Computed values

Within harmonic transition-state theory on RPBE//rev-vdW-DF2, the step Ru(acac)2(CO)2* → Ru(acac)2(CO)* + CO* on the (10-15) face of ruthenium precovered by 5.9 Si atoms per nm² (1.69 nm² cell, acac: acetylacetonate) (remark: may be too fast, as any rise to the separated fragments isn't counted) is found to have a log10 of the reactive uptake coefficient per gas-surface collision at T = 300 °C of -15.4. solid Ni(C8H16N3S2)2 (C8H16N3S2 has SMILES CCN(CC)C([S-])=NC(=S)N(C)C) (molecular crystal, space group P21/c, 2 formula units per primitive cell) was studied in PBE0-D4//rev-vdW-DF2 (remark: the same calculation in rev-vdW-DF2 missed its lab check on differences between like compounds; melting and decomposition are ignored; this method overstates metal-organics' vapor pressures, on average over tenfold; a very soft mode may overstate the entropy and pressure), where its base-10 logarithm of the vapor pressure in Pa at 25 °C equals -12.6, its base-10 logarithm of the vapor pressure in Pa at 275 °C equals 2.9, its base-10 logarithm of the vapor pressure in Pa at 325 °C equals 4.5, its base-10 logarithm of the vapor pressure in Pa at 375 °C equals 5.7 and its temperature giving 1 Torr saturation vapor pressure over the solid equals 525 K. zinc blende AlN with Ga on 16.7% of the cation sites and Y on 16.7% of the cation sites (stress-free, one quasi-random Al32Ga8Y8N48 cell) was studied in GGA-PBEsol (remark: not checked against measurements), where its energy difference from the wurtzite phase, E − E_wurtzite equals 49.5 meV per formula unit. the reaction AlH3* → AlH2* + H* on Al-terminated Ni2Al3(10-11) was studied in r²SCAN+rVV10//rev-vdW-DF2 (remark: this method puts whole depositions too far uphill), where its reaction energy with each species adsorbed separately equals 0.07 eV. Within ωB97M-V/SMD//B3LYP-D4, the aqueous cleavage of the In-N bond of InCl2(H2O)-NHIn(OH)2(H2O) (a cluster model of InN) by acid hydrolysis with H3O⁺ (3 further explicit waters, etchant at 1 mol/L, hydrolysis) (remark: this method missed its lab check; the metal has fewer neighbors than in many solids, so may react far more easily than its film; the metal may hold too few waters; ωB97M-V's barriers on metals are below measured ones; forms with a further bridge, which can be much lower, were left out) is found to have a ΔE‡_elec(gas) contribution to ΔG‡ (25 °C) of 140.4 kJ/mol, a ΔΔG‡_solv (continuum model, 25 °C) of -72.2 kJ/mol, a zero-point correction to the Gibbs free energy barrier at 25 °C of -1.7 kJ/mol, a thermal enthalpy term ΔH‡_therm of the Gibbs energy of activation at 25 °C of -3.1 kJ/mol and an entropic barrier −TΔS‡ at 25 °C of 6.2 kJ/mol. Within r²SCAN, an O atom (bonded to 1 In, 2 Ga and 1 Zn; 3.45 Å from the defect) at interstitial H (charge +1; as a hydroxyl; nearest metals Ga at 2.4 Å, In at 2.7 Å, Ga at 3.0 Å, Zn at 3.1 Å and Ga at 3.4 Å) in amorphous phase of In-Ga-Zn-O with 1:4:1 cation stoichiometry (remark: such values missed their lab check; a learned potential made the glass; the sign means little, as η is near 1) is found to have a ¹⁷O QCC (C_Q) of 2.04 MHz and an electric field gradient asymmetry parameter of 0.96. Within r²SCAN+rVV10, ZnEt2 adsorbed on bare tetragonal SrTiO3(001), TiO2-ended (coverage 0.83 per nm², intact) (remark: the real surface's reconstruction is left out; at best metastable, as a reacted form is lower in r2SCAN+rVV10) is found to have an adsorption-induced deformation energy of the surface of 0.32 eV, an adsorbate deformation energy of 0.57 eV, an interaction energy between the deformed adsorbate and the deformed surface of -2.53 eV and an Ec^nl contribution to E_ads of -0.47 eV. Within DLPNO-CCSD(T)/CBS//B3LYP-D4 plus ωB97M-V/SMD solvation, the aqueous-phase hydrolysis of the Si-O linkage by H3O⁺ in the Si(OSiH3)F2-OSiH3 cluster representing SiO2 (1 further explicit water, etchant at 1 mol/L, associative path) (remark: this method missed its lab check; with so few waters the barrier may be far off) is found to have a Δ‡G at 25 °C (greatest increase from the reactants or any preceding local minimum) of 111.1 kJ/mol and a log₁₀(k_TST/s⁻¹) per bond (25 °C, [etchant] = 1 M) of -6.7. 7.6×10²⁰ cm⁻³ Tl-doped SiC (polytype 3C, F-43m, C-site dopant fraction 1.56%) (periodic array of neutral dopants, at the undoped r2SCAN lattice, no spin-orbit coupling) was studied in r²SCAN (remark: not checked against measurements; its carriers are neither clearly free nor bound), where its shift of the lowest majority-spin VBM-derived level upon doping equals -0.116 eV, its spectral weight (SW) of the lowest-energy majority-spin level arising from VBM splitting equals 88 %, its ΔE_VBM (doped − undoped, 2nd-lowest sublevel, maj. spin) equals 1.597 eV and its majority-spin spectral weight of the second-lowest VBM sublevel equals 8 %. Within r²SCAN ΔSCF on r²SCAN+rVV10 geometries, a C atom (in CH2Zn; bonded to 2 H and Zn) of the adsorbed product of the step O-ZnMe* + H → O-Zn(CH2)* + H2 (earlier: ZnMe2 binds at O-H and loses Me as CH4) on low-cristobalite SiO2 (101) facet terminated by single silanols at 4.9/nm² (coverage 0.61 per nm²) (remark: its lab check passed, but had no case like this; the product may have lower forms; less sure, as electrons probably drifted into a level that the hole pulls down; about the mean of a spin-split line) is found to have a C 1s binding energy (referenced to the vacuum level of the adsorbate-free surface, calibrated to one measured line) of 290.10 eV. Within HSE, N incorporated on the Se sublattice in antimonselite (Sb2Se3) (on the 4c site with 3 Sb neighbours at a mean 2.87 Å) is found to have a d_min(N–Se), q = +4 of 1.72 Å, an off-center distance of the N dopant, charge state +4 of 1.92 Å, a d_min(N–Se), q = +2 of 1.82 Å, an off-center distance of the N dopant, charge state +2 of 0.54 Å, a d_min(N–Sb), q = +1 of 2.05 Å and an off-center distance of the N dopant, charge state +1 of 1.03 Å. Within HSE06 ΔSCF on r²SCAN+rVV10 geometries, a C atom (bonded to 3 H and N; C-N 1.47 Å; one of 2 alike) of intact adsorbed HfCp(NMe2)3 on ZnO(0001) (wurtzite, hydroxylated, 5.6 bridging OH/nm²) (coverage 0.92 per nm²) (remark: its lab check passed, but had no case like this; the slab has an unscreened polarization field; partly dissociated, with a bond stretched by over 18%; the slab's own field lowers the top's lines by roughly 0.2 eV against the substrate's; a bond of the surface opens) is found to have a C 1s binding energy (referenced to the vacuum level of the adsorbate-free surface, calibrated to one measured line) of 288.19 eV. the homogeneous gas reaction in which CuI and SiCl4 swap ligands to yield CuCl and SiCl3I was studied in ωB97X-D3(BJ), where its interatomic distance R(Cu-Cl) of the newly created bond in the first product equals 2.08 Å, its Mayer bond order (MBO) of the newly formed Cu–Cl bond in the first product equals 0.94, its q_Hirshfeld(Cu) in product 1 equals 0.42 e, its Si-I bond length in the second product (bond formed by the reaction) equals 2.39 Å, its Mayer bond index for the Si-I bond formed in the second product equals 1.24 and its Hirshfeld charge of the silicon atom in the second product equals 0.29 e. A Sb vacancy defect in GaSb (net spin 1 μB at charge 0 and 0 μB at charge -1) was studied in HSE (remark: one charge is never the lowest (negative U); the same atoms are lower as another defect; from an extrapolated curve; such values missed their lab check), where its relaxation energy in charge state 0, from the equilibrium geometry of charge state -1 equals 0.37 eV. Within GGA-PBEsol, O diffusion along the Σ11 (113)[1-10] symmetric tilt grain boundary in bcc Mo (remark: the same calculation in r2SCAN missed its lab check) is found to have an energy penalty for substitutional occupancy by O relative to its most stable state there of 0.60 eV and an excess energy of O on an interstitial site over the most favorable O configuration there of 0.00 eV. An O atom (bonded to 2 Ga and 1 Zn; 3.48 Å from the defect) at interstitial H (charge -1; as a hydroxyl; nearest metals Ga at 2.5 Å, Ga at 2.8 Å, Ga at 2.8 Å, Ga at 2.8 Å and Zn at 3.2 Å) in amorphous Ga-Zn oxide (Ga:Zn = 5:1) was studied in r²SCAN (remark: not checked against measurements; a learned potential made the glass; metals trap two of the electrons; without the cell's charged background, about 0.2 eV higher per unit of positive charge; with the core hole its sign may differ), where its O 1s XPS binding energy shift (initial-state approximation) referenced to the mean of all O sites in the defect-free film equals 0.45 eV and its initial-state O 1s core-level binding energy shift relative to the same atom in the defect-free structure equals 0.28 eV. The ligand transfer F* + BCl3 → Cl* + BFCl2, which hands Cl to a top Sn atom (originally bonded to 6 F; already with 2 Cl in place of as many F) on SnF4(001) facet (1.65 nm² cell) was studied in ωB97M-V//r²SCAN+rVV10 (remark: r2SCAN+rVV10 missed its lab check on barriers; includes a rearrangement after desorption), where its effective activation energy Ea,eff (largest uphill climb from any state to a later one, desorption included) equals 0.58 eV. Ir on Ga's site in wurtzite GaN in P63mc (charge 0, spin 1, about Cs symmetry, nucleus: Ga with 4 N at 1.93 to 1.95 Å, 3.15 Å from the atom with the most spin, mean of 2 alike) was studied in r²SCAN on HSE06 geometries, where its ⁶⁹Ga quadrupole coupling constant equals -5.67 MHz and its ∫(ρ↑ − ρ↓) dV over the atom's Voronoi cell equals 0.017 electrons. Within r²SCAN, Cu at the Rh(111)/Ti(0001) coincidence interface (substituting on the most open Rh site, one solute atom per 1.00 nm², matched at 16:13 surface cells, rotated by 13.9°, Ti strained by 1.6% and 1.6%) (remark: not checked against measurements; an idealized interface, with no sites tried inside the Ti; a lower structure may exist) is found to have a solute segregation energy, referenced to a substitutional site in bulk Rh (negative values favour segregation) of 0.18 eV. Within rev-vdW-DF2//r²SCAN+rVV10, the reaction B2H6(g) → BH3* + BH3(g) (dissociative adsorption) at two neighbouring rebonded atoms at a step's foot (bare Si and bare Si) on otherwise hydrogen-terminated Si(001) 2x1 surface with rebonded SB-type steps (4.73 nm² cell) (remark: not checked against measurements) is found to have an E_ads before reaction (negative = bound) of -0.26 eV. Within RPBE on r²SCAN geometries, Rh incorporated on the N sublattice in AlTiN2 in No. 141 (an ordered alloy) (remark: not checked against measurements) is found to have a heat of solution of rhodium (references: bulk Rh, N2) of 6.96 eV. Within r²SCAN+rVV10, Mg/Ta co-substituted Pca2₁ Hf0.5Zr0.5O2 (Mg on 6.25% of cation sites, Ta on 12.5% of cation sites) (stress-free, one quasi-random Hf13Zr13Ta4Mg2O64 cell, uniform polarization reversal with the polar and spacer layers swapping roles) is found to have a mean anion displacement relative to the cations of 0.551 Å and an effective anion charge averaged over the switching path of -1.97 e. Within r²SCAN, Re in No. 194 (in shear on (10-10) along [-12-10], other stresses relaxed) (remark: this method missed its lab check; in r2SCAN the structure is unstable, or nearly so, even before it's strained; earlier instabilities weren't tested) is found to have an ideal shear strength (first maximum of the true stress) of 14.0 GPa and a theoretical strength as a fraction of the shear modulus (τth/μ) of 0.082. Within r²SCAN+rVV10, Co adatom on freestanding 1T-PtSe2 (monolayer) with an isolated Pt vacancy (remark: this method missed its lab check; the top is a crossing of two electronic states) is found to have an energy at the top of the pass-through path measured from the adatom state on the pristine monolayer of -0.09 eV. Within rev-vdW-DF2, Al(N(CH3)2)2I adsorbed on Al/Cu-terminated η2-CuAl(001) (axes b < c < a) (remark: this method missed its lab check on binding energies) is found to have a ΔG_ads (harmonic approximation, 200 °C, 10 Pa) of -1.61 eV, a ΔG_ads (harmonic approximation, 300 °C, 10 Pa) of -1.28 eV and a ΔG_ads (harmonic approximation, 400 °C, 10 Pa) of -0.95 eV. Within r²SCAN, Sc on Hf's site in HfSiO4 in I41/amd (net spin 1 μB at charge 0 and 0 μB at charge -1) (remark: the same atoms are lower as another defect; depends on the cell's size; such values missed their lab check) is found to have an effective vibrational energy ħΩ of the charge 0 state along the 0/-1 configuration coordinate of 31 meV, a relaxation energy in charge state -1, from the equilibrium geometry of charge state 0 of 0.33 eV, a Huang-Rhys parameter for charge state -1, from the relaxed geometry of charge state 0 of 4.0, an effective vibrational energy ħΩ of the charge -1 state along the 0/-1 configuration coordinate of 37 meV and an emission FWHM at 0 K for electron capture in charge state 0 of 0.41 eV. Within r²SCAN+rVV10//rev-vdW-DF2, Ir(CH2CHCH2)* → Ir(CH2CHCH)* + H* on Si-terminated IrSi(011) (b < a < c) with 15.3 Si nm⁻² preadsorbed (1.57 nm² cell) (remark: the same calculation in rev-vdW-DF2 missed its lab check on clean surfaces' barriers; the surface itself rearranges; the layer is metastable) is found to have a reverse barrier referenced to the products adsorbed separately of 2.24 eV. Within r²SCAN+rVV10, the reaction N-H* + Mg(EtCp)2 → N-Mg(EtCp)* + EtCpH (first ligand exchange) on β-Si3N4(0001) with 6.0 NH2 and 6.0 NH per nm² (1.50 nm² cell) is found to have a saddle-point distance R(H···C) of the bond formed in the reaction of 1.26 Å, a saddle-point distance R(Mg···N) of the bond formed in the reaction of 2.04 Å, a saddle-point distance R(N···H) of the bond broken in the reaction of 1.59 Å, a Mg-C distance at the transition state (a bond that the reaction breaks, shortest of 5) of 2.46 Å, a Mg-C distance at the transition state (a bond that the reaction breaks, longest of 5) of 2.83 Å and a TS imaginary frequency (lower bound) of 563 1/cm. Within PBEsol on HSE06 geometries, a Si vacancy with added H (charge -1; 3.0 Å into the Si from the interface; nearest its centre are H at 0.6 Å, Si at 1.7 Å and Si at 2.1 Å) in a stack of SiO2 on Si(001) (model 3) (remark: atoms' shifts narrowly missed their lab check; one small model of the interface; atoms move off their sites) is found to have an initial-state Si 2p core-level shift (CLS) in binding energy due to the defect for a single atom at 3.6 Å from its centre (lower in value of 2 inequivalent sites there) of -0.26 eV, an initial-state ΔBE(Si 2p) due to the defect (single atom, higher ΔBE of 2 site types 3.6 Å from defect center) of -0.20 eV, a defect-induced initial-state Si 2p core-level shift for one atom 3.7 Å from the defect center of -0.41 eV, an initial-state Si 2p core-level shift (CLS) in binding energy due to the defect for a single atom at 3.8 Å from its centre (lower in value of 2 inequivalent sites there) of -0.20 eV, an initial-state ΔBE(Si 2p) due to the defect (single atom, higher ΔBE of 2 site types 3.8 Å from defect center) of -0.03 eV and an initial-state Si 2p core-level shift (CLS) in binding energy due to the defect for a single atom at 3.9 Å from its centre (lower in value of 2 inequivalent sites there) of -0.36 eV. Within ωB97X-D3(BJ), gaseous TaI(CO)4 is found to have a dipole moment of 0.62 D. Within r²SCAN+rVV10, antipolar orthorhombic (Pbca) HfO2 with Ce on 6.25% of the cation sites (clamped to the polar phase's (001) plane at +1% biaxial strain, in its own lowest orientation, one quasi-random Hf30Ce2O64 cell) (remark: not checked against measurements) is found to have a pseudocubic lattice parameter, shortest axis of 4.986 Å, a pseudocubic lattice parameter bpc, with apc ≤ bpc ≤ cpc of 5.097 Å and a longest pseudocubic lattice parameter of 5.304 Å. Within r²SCAN, S on the Ru site at the coincidence interface between RuAl(110) and O-terminated α-quartz SiO2(0001) (one solute atom per 1.26 nm², matched at 10:6 surface cells, rotated by 0°, SiO2 strained by 1.1% and -1%) (remark: not checked against measurements; an idealized interface, with no sites tried inside the SiO2; the partner has distorted; may not be fully relaxed; the host has moments that may be an artifact; the interface was relaxed in a higher electronic state) is found to have an impurity segregation energy at the most favourable site with respect to a substitutional lattice site in bulk RuAl (negative = exothermic) of -3.77 eV.